DFT results

gaseous PdCl2(PMe3)⁻, doublet, anion of: dichloro(trimethylphosphine)palladium / ωB97X-D3(BJ) / Pd partial atomic charge (Hirshfeld): 0.34 e / least positive chlorine partial atomic charge (Hirshfeld): -0.65 e / highest net charge on an individual chlorine atom from Hirshfeld population analysis: -0.62 e / Hirshfeld charge on the trimethylphosphine ligand: -0.07 e / Hirshfeld spin density on Pd: 0.69 / spin population (Hirshfeld) of each chlorine atom: 0.08
hydrogenated a-SiC containing 42 atom % H (Si40C44H60 supercell), one H2O molecule, at one cell's lowest site, centred 2.37 Å from the nearest atom of the undisturbed glass, closest contact H to H 1.56 Å, at rest / r2SCAN+rVV10 (remark: the glass is a bond-switching model) / ω_harm of the guest (highest mode, fixed host): 3680 1/cm / guest harm. vib. freq. (2nd highest, glass fixed): 3590 1/cm / rigid-host harmonic frequency ω of guest mode 3 (in descending order of frequency): 1590 1/cm / guest harm. vib. freq. (4th highest, glass fixed): 430 1/cm / guest harm. vib. freq. (5th highest, glass fixed): 400 1/cm / guest harm. vib. freq. (6th highest, glass fixed): 350 1/cm
amorphous InGaZnO_x (In/Ga/Zn molar ratio 1/3/2), O atom (bonded to 1 In, 1 Ga and 2 Zn; 2.93 Å from the defect) at an O vacancy holding one H (charge -1; as H on metal; the missing O was bonded to 1 In, 1 Ga and 1 Zn; nearest metals Zn at 1.5 Å, Ga at 1.6 Å, In at 2.4 Å, Ga at 3.1 Å and Zn at 3.3 Å) / r2SCAN (remark: not checked against measurements; a learned potential made the glass; the structure isn't a minimum in HSE06; metals trap two of the electrons, and in HSE06 such forms are almost never as stable as charge +1; without the cell's charged background, about 0.2 eV higher per unit of positive charge; with the core hole its sign may differ) / O 1s binding energy shift without final-state effects, relative to the O average in the defect-free film: 0.25 eV / initial-state ΔBE(O 1s) vs. the same atom without the defect: -0.21 eV
AlN(0001) surface terminated by NH2 on three quarters of the top Al and by NH3 on the remaining quarter, reaction N-H* + MoOCl4 → N-MoOCl3* + HCl, 1.00 nm² cell, gas at 10 Pa / transition-state theory on optB88-vdW//r2SCAN+rVV10 (remark: r2SCAN+rVV10 missed its lab check on sticking probabilities; an electron probably moves on adsorption; other bonds change too; the adsorbed molecule is an ion; the polar slab has an unscreened field) / Arrhenius parameter Ea for the rate constant from the adsorbed state at 250 °C: 0.75 eV / log10[k(250 °C)/s⁻¹] for the adsorbed precursor state reacting: 4.3
reaction SiH2SiH2* → 2 SiH2* on Si-terminated MnP-type RhSi(011) (axes b < a < c) / harmonic transition-state theory on RPBE//rev-vdW-DF2 / log10 of the rate constant of the forward reaction in s⁻¹ at 200 °C: 7.8 / log10 of the rate constant of the forward reaction in s⁻¹ at 300 °C: 8.8 / log10 of the rate constant of the forward reaction in s⁻¹ at 400 °C: 9.5 / log10 of the backward rate constant in site⁻¹ s⁻¹ at 300 °C and unit coverages: 6.4
a-SiCN:H with 39 at.% H (modeled as Si36N22C28H54), reaction Si-H + H2 → Si-H + H2 of one molecule with one Si-H bond, at one 1.48 Å bond picked for a low transition state, with the attacked Si bonded to 1 H and 3 C, and the leaving H to 1 Si / PBE0-D3(BJ) on r2SCAN+rVV10 geometries (remark: the same calculation in r2SCAN+rVV10 missed its lab check on reaction energies; the glass is a bond-switching model; an exchange, so it measures only a rearrangement of the glass) / reaction energy E_rxn (w.r.t. the isolated molecule and bare glass, by-product outgassed, negative if downhill): 0.00 eV
gas-phase dissociative ionization e⁻ + CH2NHMe → CH3NHCH + H⁺ + 2 e⁻, parent molecule: methylaminomethyl radical / ωB97M-V//ωB97X-D3(BJ) (remark: not checked against measurements) / 0 K thermochemical limit for the reaction: 16.41 eV
hydroxylated m-HfO2(-111) with terminal and bridging OH coverages of 2.3 and 2.3 nm⁻², surface Hf atom (bonded to 6 O, and to N of the adsorbate; 1.8 Å below the adsorbate-free surface's top heavy atom; one of 2 alike) beside reacted Zr(NMe2)4 (split into C6H18N3Zr (on Hf and O) and C2H7N (with H from the slab, with no bond to the surface)), coverage 0.76 per nm² / r2SCAN ΔSCF on r2SCAN+rVV10 geometries (remark: its lab check passed, but had no case like this; its calibration, in a metal, may not carry over; other products may be lower; less sure for a transition metal in a compound) / Hf 4f7/2 core ionization energy (relative to the vacuum level of the surface with no adsorbate, calibrated using one experimental peak): 21.28 eV